Computed values

Zn<sub>2</sub>CdMg<sub>3</sub>O<sub>6</sub> (P3m1, No. 156) was studied in MACE-MPA-0+D3(BJ) (machine-learned potential), where its volume equals 13 Å³ per atom.
Within PBEsol, PtIn2 (Fm-3m) (+2% biaxial strain in the (001) plane, other dimensions held) is found to have a frequency of the lowest Γ-point optical mode (negative values denote imaginary frequencies) of 123.2 cm-1.
A sheet of Pt<sub>4</sub>SeS<sub>7</sub> (+1% in-plane biaxial strain) was studied in HSE06@PBE, where its calculated minimum vertical band gap equals 2.583 eV.
GaN ((11-20) plane strained biaxially by +1.2%) was studied in WC (remark: doubtful: it includes the strain energy of another functional's geometry), where its strain energy E<sub>s</sub> equals 11.12 meV/atom.
MgZnO2 (P3m1) was studied in PBE, where its volume equals 12 Å³ per atom.
Within vdW-DF-C09, CaH<sub>2</sub> (Fm-3m, No. 225) (at 4.5 gigapascals) (remark: without LO-TO splitting) is found to have a top zone-centre optical mode of 1058 cm-1.
Ta<sub>2</sub>HfVSi<sub>2</sub> (Amm2, No. 38) (at 6 gigapascals) was studied in r²SCAN, where its DOS within ~0.2 eV of E<sub>F</sub> equals 0.647 states/eV per atom.
Within PBE+U, PtNiAg<sub>2</sub>O<sub>4</sub> (Pc, No. 7) is found to have a volume of 14 Å³ per atom.
Hf2TiMoSi2 (P21/m) was studied in PBE, where its smallest first-neighbour distance of hafnium equals 2.726 Å and its maximum distance from Hf to its first-shell neighbors equals 3.114 Å.
Within PET-MAD-S 1.6 (machine-learned potential), K2TaVO6 (P4/mmm) is found to have a C<sub>44</sub> of 112.9 GPa, a polycrystalline Poisson's ratio ν (Hill average) of 0.218, a longitudinal sound speed in the polycrystalline material of 7.961 km s⁻¹, an isotropic aggregate V<sub>S</sub> of 4.779 km s⁻¹ and a Debye temperature (elastic) of 689.5 K.
SnGe (P6<sub>3</sub>mc, No. 186) was studied in WC, where its isotropic aggregate V<sub>S</sub> equals 2.403 km s⁻¹ and its Debye temperature (elastic) equals 258.2 K.
Within PBE, Ga<sub>2</sub>In<sub>3</sub>Sb<sub>3</sub>As<sub>2</sub> (Imm2, No. 44) is found to have a heat of formation of -0.2 eV per atom.
GeScSbSe<sub>4</sub> (I-4m2, No. 119) (+2.4% [001] uniaxial strain, lateral dimensions fixed) was studied in r²SCAN, where its strain energy E<sub>s</sub> equals 4.989 meV/atom and its uniaxial normal stress (compression negative) equals 2.539 GPa.
Within LDA, Sn<sub>2</sub>CGe (P-4m2, No. 115) is found to have a C<sub>33</sub> of 139.5 GPa, a C<sub>44</sub> of 63.30 GPa, a polycrystalline Poisson's ratio ν (Hill average) of 0.255, an empirically predicted hardness H<sub>V</sub> of 7.553 GPa, a longitudinal sound speed in the polycrystalline material of 4.844 km s⁻¹ and an isotropic aggregate V<sub>S</sub> of 2.779 km s⁻¹.
Cr<sub>2</sub>CoO<sub>4</sub> (F-43m, No. 216) ((111) plane strained biaxially by -2.25%) was studied in rigid-ion Morse (force field), where its strain energy E<sub>s</sub> equals 11.56 meV/atom and its mean in-plane stress (negative in compression) equals -8.060 GPa.
Within WC, Hg<sub>2</sub>SrCd (Fm-3m, No. 225) is found to have a DOS within ~0.2 eV of E<sub>F</sub> of 0.489 states/eV per atom and an average v<sub>F</sub> of 8.613 10⁵ m/s.
Zn<sub>3</sub>STe<sub>2</sub> (C222, No. 21) ((001) plane strained biaxially by -2.4%) was studied in PBEsol, where its effective mass of electrons equals 0.11 m_e.
Pt4S3Se3Te2 (Pm) (+4.5% uniaxial strain along [100]) was studied in LDA, where its calculated bandgap equals 0.0 eV.
L12 FePt3 (Pm-3m) was studied in optB88-vdW (remark: not the ground state), where its DOS within ~0.2 eV of E<sub>F</sub> equals 1.140 states/eV per atom, its average v<sub>F</sub> equals 2.863 10⁵ m/s, its spin polarisation near the Fermi level equals -44.00 % and its largest single-site spin moment (m<sub>max</sub>) equals 3.213 Bohr magnetons. In experiments on it, the ordered moment is 3.3 μB (for Fe).
Cd2HgTe3 (P3m1) was studied in PBE, where its Voigt–Reuss–Hill shear modulus equals 11.79 GPa, its VRH Young's modulus equals 31.75 GPa, its C<sub>11</sub> equals 53.59 GPa, its C<sub>12</sub> equals 28.58 GPa, its C<sub>13</sub> equals 22.14 GPa and its C<sub>33</sub> equals 58.21 GPa.
A sheet of HfSnS2Se2 (+1% uniaxial strain along a shortest lattice vector) was studied in PBE, where its in-plane transverse strain equals -0.284 %.
TaScO<sub>4</sub> (Cmc2<sub>1</sub>, No. 36) was studied in PBE, where its effective mass of electrons equals 2.28 m_e.
LiNa<sub>5</sub>S<sub>6</sub> (Amm2, No. 38) ((001) plane strained biaxially by -2.25%) was studied in PET-OMat-S (machine-learned potential), where its strain energy E<sub>s</sub> equals 3.699 meV/atom and its mean in-plane stress (negative in compression) equals -1.262 GPa.
HgNi<sub>2</sub>CoLa<sub>3</sub> (Cmcm, No. 63) was studied in PBE, where its largest single-site spin moment (m<sub>max</sub>) equals 0.000 Bohr magnetons.
TiZrPb<sub>2</sub>O<sub>6</sub> (P4mm, No. 99) ((001) plane strained biaxially by -1%) was studied in PBE, where its length of lattice vector a equals 5.604 Å, its unit-cell parameter c equals 4.608 Å, its ρ equals 7.453 g/cm³, its average nearest-neighbor distance equals 2.033 Å, its smallest first-neighbour distance of oxygen equals 1.740 Å and its maximum distance from O to its first-shell neighbors equals 2.099 Å.
Within PET-MAD-S 1.6+D3(BJ) (machine-learned potential), CdHgBr4 (P-4m2) (remark: without LO-TO splitting) is found to have a top zone-centre optical mode of 191 cm-1.
Within SevenNet-l3i5 (machine-learned potential), ZrHfPbBaO<sub>6</sub> (Pmmm, No. 47) is found to have a volume of 15 Å³ per atom.
ZrMoS4 (P-6m2) was studied in revTPSS (remark: doubtful), where its DOS within ~0.2 eV of E<sub>F</sub> equals 0.182 states/eV per atom.
Pt<sub>3</sub>MgO<sub>6</sub> (Cmmm, No. 65) was studied in rev-vdW-DF2, where its calculated minimum vertical band gap equals 0.361 eV.
Within PBEsol, LiPSe<sub>2</sub> (Cm, No. 8) is found to have a frequency of the lowest Γ-point optical mode (negative values denote imaginary frequencies) of 37.88 cm-1.
Within PBE, SnHfSrBaO<sub>6</sub> (Pmmm, No. 47) (uniaxially strained by -1.6% along [010]) is found to have an effective mass of electrons of 0.35 m_e.
Within r²SCAN, Ir<sub>4</sub>C (Pm-3m, No. 221) is found to have a volume of 13 Å³ per atom.